compound & symmetry & case & theory & remark & result \\
\hline
phosphorus nitride imide(010) surface & P212121, orthorhombic & N-terminated, with H beneath, from the bulk band edges & hybrid DFT (HSE06) & - & conduction band minimum below the vacuum level 1.84 eV \\
Ba3Bi2TeO9(10-10) surface & P-3c1, trigonal & O-terminated, with BaBi beneath, from the bulk band edges & DFT (r2SCAN) & - & ionization energy 4.30 eV \\
Nb2NiP(001) surface & P21/m, monoclinic & Nb-terminated, with P beneath & DFT (r2SCAN) & - & surface energy 2.73 J m-2 \\
Ca2HfZrO6 & P21/c, monoclinic & erbium-on-calcium substitution, in the growth that favours it most & r2SCAN with HSE06 band edges & further charges may be stable & formation energy with the Fermi level at midgap -1.37 eV \\
K2CdO2 & Pbcn, orthorhombic & oxygen interstitial & hybrid DFT (HSE06) & further charges may be stable & ε(2-/0) − Ev 2.59 eV; Ec − ε(2-/0) 0.14 eV \\
GaAl(BO3)2(01-12) surface & R-3, rhombohedral & terminated by half a plane of O, with half a plane of B2O2, half a plane of O and GaAl beneath & DFT (r2SCAN) & - & surface energy 1.31 J m-2 \\
monteponite (cadmium monoxide) & - & migration of the cadmium vacancy, ion charge: 2, path: the easiest & r2SCAN on a learned potential's paths & - & activation energy for migration 1.14 eV \\
Zr0.375Hf0.625O2 & P21/c, monoclinic & chemically disordered alloy & hybrid DFT (HSE06) & - & calculated VBM–CBM gap 5.41 eV \\